First-principles data

At the r2SCAN+U level, Ru3CuSr4O12 (I4/mmm) shows a field gradient Vzz (Sr) of -1.87 ×10²¹ V/m², a field gradient's asymmetry (Sr) of 0.60, a quadrupole coupling size (Sr) of 13.8 MHz, a highest NQR line (Sr) of 2.23 MHz, a field gradient Vzz (Cu) of 27.3 ×10²¹ V/m² and a field gradient's asymmetry (Cu) of 0.00.
According to r2SCAN, CuNi2Sb (I4/mmm) has a field gradient Vzz (Ni) of -0.19 ×10²¹ V/m², a field gradient's asymmetry (Ni) of 0.00, a quadrupole coupling size (Ni) of 0.728 MHz, a highest NQR line (Ni) of 0.364 MHz, a field gradient Vzz (Cu) of 0.03 ×10²¹ V/m² and a field gradient Vzz (Sb) of 0.00 ×10²¹ V/m².